gaseous TiCpH⁺, doublet, cation of: (cyclopentadienyl)hydridotitanium; ωB97X-D3(BJ); min. Ti-C distance (centre to ligand): 2.257 Å; longest Ti–C distance from the central atom to a ligand: 2.323 Å; Ti–H interatomic distance (central atom to ligand): 1.713 Å; cyclopentadienyl–titanium–hydrogen angle: 178 deg
gaseous TiCp2Et2; PBE0-D3(BJ); shortest Ti-C distance, centre to ligand: 2.168 Å; longest Ti-C bond length, centre to ligand: 2.422 Å; IAO net atomic charge on the central titanium atom: 1.24 e; central-atom Ti charge from Bader charge analysis: 1.80 e